Simulation summary

* amorphous InGaZnO4, O atom (of a hydroxyl; neighbours In at 2.23 Å (which has 5 O), In at 2.28 Å (6 O), In at 2.52 Å (6 O); H at 0.974 Å; 0.97 Å from the defect) at interstitial H (charge +1; as a hydroxyl; nearest metals In at 2.4 Å, In at 2.6 Å, Ga at 2.9 Å, In at 3.0 Å and Ga at 3.1 Å): DFT (r2SCAN) (remark: not checked against measurements; a learned potential made the glass; without the cell's charged background, about 0.2 eV higher per unit of positive charge; with the core hole its sign may differ) initial-state O 1s core-level binding energy shift relative to the O average in the defect-free film 0.86 eV, O 1s BE shift (initial state only, same atom, defective minus pristine) 1.41 eV